First-principles data

When the (Si<sub>Hf</sub> + V<sub>Hf</sub>) complex in monoclinic HfO<sub>2</sub> (charge -3, spin 1/2, about C1 symmetry, nucleus: O with 2 Hf at 2.11 to 2.21 Å, with the most spin) is calculated with r2SCAN on HSE06 geometries (remark: in a test radical the isotropic part was over 25% off the all-electron value), the ¹⁷O A<sub>iso</sub> is -93.3 MHz and the ¹⁷O dipolar hyperfine coupling T (A∥ = a<sub>iso</sub> + 2T) is -124 MHz.